Computed values

Compound	System	Method	Remark	Result
hydroxylated monoclinic ZrO$_{2}$($\bar{1}$11) facet bearing 4.5 bridging OH groups per square nanometer	reaction O-H* + Hf(MeCp)2Me(OMe) → O-Hf(MeCp)2Me* + MeOH (Hf(MeCp)2Me(OMe) = methoxo(methyl)bis(methylcyclopentadienyl)hafnium), in-plane cell area 1.33 nm², pressure of the gas 10 Pa	transition-state theory on HSE06-D3(BJ)//r²SCAN+rVV10	r2SCAN+rVV10 missed its lab check on sticking probabilities; a lower path may exist	log10 of the back-reaction rate constant in s⁻¹ at 250 °C 5.5; base-10 logarithm of the reactive sticking coefficient, 250 °C 0.0
Cu$_{2}$O(100) with a bridging OH density of 5.6 nm⁻², as a model of the native oxide on Cu	reaction O-H* + MoOCl4 → O-MoOCl3* + HCl, in-plane cell area 1.43 nm², pressure of the gas 10 Pa	transition-state theory on rev-vdW-DF2//r²SCAN+rVV10	this method missed its lab check on sticking probabilities; a spin crossing wasn't calculated; with estimated vibrations	log10 of the back-reaction rate constant in s⁻¹ at 250 °C 11.7; base-10 logarithm of the reactive sticking coefficient, 250 °C 0.0
AlN(0001) with 3/4 ML NH$_{2}$ and 1/4 ML NH$_{3}$ on the top-layer Al atoms	reaction N-H* + Mo(NMe2)4 → N-Mo(NMe2)3* + HNMe2 (Mo(NMe2)4 = tetrakis(dimethylamido)molybdenum), in-plane cell area 1.00 nm², pressure of the gas 10 Pa	transition-state theory on r²SCAN+rVV10	this method missed its lab check on sticking probabilities; a lower path may exist; a structure isn't fully relaxed; crowded by its periodic images; its electronic state is in doubt; the polar slab has an unscreened field	log10 of the back-reaction rate constant in s⁻¹ at 250 °C -3.1
bare ruthenium(0001)	reaction C6H15O3Si* + H2 → Si(nPr)(OMe)3 + H* at a full inhibitor layer of trimethoxy(propyl)silane (bound by Si(nPr)(OMe)3 → SiC6H15O3* + ½ H2; 1.9 per nm²), in-plane cell area 1.57 nm², pressure of the gas 10 Pa	transition-state theory on optB88-vdW//r²SCAN+rVV10	r2SCAN+rVV10 missed its lab check on layers' densities and losses; a barrierless path may exist; a higher saddle may lie on the way; the reference surface relaxed to a lower form	log10 of the back-reaction rate constant in s⁻¹ at 250 °C 8.1; base-10 logarithm of the reactive sticking coefficient, 250 °C -1.7